First-principles data

When an ordinary bond between two Si atoms close to where nitrided SiO2 meets the (001) face of silicon (d = 1.2 Å into Si from interface 1, site coordinated by 1 N and 3 Si atoms) is calculated with TASK (remark: one site in one model; shallow levels aren't counted), the thermodynamically stable charge state across the entire band gap of Si is 0.00 e.
We ran HISS on a Si dangling bond (backed by two N and one O) with added Cl near the interface of Si4O5N2 on Si(001) (distance from interface 1 into the amorphous Si4O5N2: 1.9 Å) (remark: one site in one model; shallow levels aren't counted; a lower structure may be missing) and found that its thermodynamically stable charge state across the entire band gap of Si is 0.00 e.
We ran DFT-r2SCAN on a Si dangling bond (backed by two Si and one O) with added F near the interface of HfO2 on Si(001) (0.6 Å into the Si from interface 2, the lower (001) face of Si against HfO2) (remark: one site in one model; shallow levels aren't counted; a lower structure may be missing) and found that its thermodynamically stable charge state across the entire band gap of Si is 0.00 e.